DFT results

TASK run on S_Si near the SiO2/Si(001) interface, at a depth of 4.0 Å in the Si from interface 1 (remark: one site in one model; shallow levels aren't counted) finished: stable charge with the Fermi level at the VBM of Si = 1 e, stable charge with the Fermi level at the CBM of Si = 0.00 e
DFT (r2SCAN) run on Si, substitutional Cd, M_tot = 3 μ_B at q = +1, M_tot = 2 μ_B at q = 0 (remark: the spin is unsure; one charge would lose its carrier to a band; such energies were too low in their lab check) finished: vertical emission energy if radiative (electron capture at charge +1) = 0.74 eV
harmonic transition-state theory on RPBE//rev-vdW-DF2 run on the reaction Hf(MeCp)* → Hf* + (MeCp)* on Si-terminated HfSi(210) (axes b < c < a) (remark: a much lower path may exist) finished: log10 of the forward rate constant in s⁻¹ (200 °C) = -10.4, log10 of the forward rate constant in s⁻¹ (300 °C) = -6.3, log10 of the forward rate constant in s⁻¹ (400 °C) = -3.5, log10 of the backward rate constant in s⁻¹ (300 °C, per site at unit coverages) = 9.7
PBE0-D3(BJ)/SMD//B3LYP-D4 run on aqueous oxidation of the Si-As bond of SiH2(OH)-AsH2 (a cluster model of arsenic-doped silicon) by peracetic acid with HF, stepwise oxidation mechanism, with 3 additional explicit waters, etchant as a preformed complex at 1 M (remark: this method missed its lab check; the change with temperature is unreliable) finished: log10 of the Eyring rate per bond in s⁻¹ (80 °C, 1 mol/L of preassociated etchant) = 0.7
DFT (r2SCAN) run on Au interstitial in a-TaN, relaxation started from the biggest holes in the network, averaged over sites (remark: not checked against measurements; a learned potential made the glass; an estimate, as the glass settled further at some sites) finished: solution energy (against bulk Au) = 1.00 eV
DD-RSH-CAM run on Al2SbAs (P-4m2), Ag-on-Al substitution, ordered phase of the alloy (remark: spin-orbit coupling matters here, and is left out; less sure for a partly filled d or f shell) finished: transition level above valence band (-1/-2) = 1.02 eV, transition level below conduction band (-1/-2) = 0.41 eV
PBEsol ΔSCF on r2SCAN+rVV10 geometries run on AlN(10-10), with one NH2 on each top Al and one H on each top N, Ga atom (bonded to 3 C, and to N of the surface) of intact adsorbed GaMe3, coverage 1.08 per nm² (remark: not checked against measurements) finished: core-level Ga 2p3/2 binding-energy shift (relative to Ga bonded to 3 C in gaseous GaMe3) = -2.97 eV
DFT (r2SCAN) run on amorphous In-Ga-Zn-O (In:Ga:Zn = 2:3:1), In atom (bonded to 6 O at 2.14 to 2.23 Å), defect-free quenched configuration #6 (remark: such values missed their lab check, which had only other elements; a learned potential made the glass) finished: quadrupole coupling C_Q of ¹¹⁵In = -156 MHz, field-gradient asymmetry η = 0.38